DFT results

Within r²SCAN+rVV10, the reaction Ru(PhEt)(Et-chd·H)* + H2 → Ru(Et-chd·H)(H2)* + PhEt (with the co-reactant's H-H bond parted) on noncrystalline TiO2 having OH at an areal density of 4.1 per nm², plus the surface species produced by O-H* + Ru(PhEt)(Et-chd) → O-Ru(PhEt)(Et-chd·H)* (1.46 nm² cell) (remark: not checked against measurements; one patch of a glass that a learned potential made; the precursor's own reaction is doubtful) is found to have an overall reaction energy, separated reactants to separated products of 0.93 eV.
the reaction CoCp(CO)* → Co(CO)* + (Cp)* on Co/Si-terminated CoSi(100) was studied in RPBE//rev-vdW-DF2 (remark: this method puts whole depositions too far uphill), where its energy change of the surface reaction, each species adsorbed on its own equals 0.84 eV.
The etch step (*N)SiF3 + HF(g) + NH3(g) → *NH + NH3(g) + SiF4(g) (HF breaking the last Si-N back bond, with NH3 as the proton's relay; once the site has reacted with 2 HF) on β-Si3N4(0001) with surface group densities of 6.0 nm⁻² for OH and 6.0 nm⁻² for NH (1.50 nm² cell) was studied in r²SCAN+rVV10 (remark: not checked against measurements; the surface is metastable, as it has a lower form), where its overall reaction energy (isolated reactants to isolated products) equals -0.60 eV, its ΔE_rxn (separated reactants → separated products, best site found) equals -0.72 eV, its relative energy of the adsorbed product state (separated reactants = 0) equals -1.62 eV and its product desorption energy (total for both gas molecules) equals 1.01 eV.
SiF3N(CH3)2* → N(CH3)2* + SiF3* over the Si-terminated (011) facet of RhSi (MnP-type structure, b < a < c) was studied in r²SCAN+rVV10//rev-vdW-DF2 (remark: not checked against measurements), where its energy change of the surface reaction, each species adsorbed on its own equals -0.52 eV.
*CHCHC(C)O → *CCHC(C)O + *H over Ru(10-15) was studied in optB88-vdW//rev-vdW-DF2 (remark: not checked against measurements), where its energy change of the surface reaction, each species adsorbed on its own equals -0.31 eV.
the reaction CH3CH2CH3(a) → CH3CH2CH2(a) + H(a) on IrSi(011), Si termination, b < a < c axis convention was studied in RPBE//rev-vdW-DF2 (remark: not checked against measurements), where its energy change of the surface reaction, each species adsorbed on its own equals -0.20 eV.
Within rev-vdW-DF2, the elementary step AlF2* + * → AlF* + F* on Al3Ti(110) with Al termination (remark: this method puts whole depositions too far uphill) is found to have an energy change of the surface reaction, each species adsorbed on its own of 0.54 eV.
Within RPBE//rev-vdW-DF2, the elementary step SiClF* + * → SiCl* + F* on TaSi2(10-12) with Si termination (remark: not checked against measurements) is found to have an energy change of the surface reaction, each species adsorbed on its own of -0.27 eV.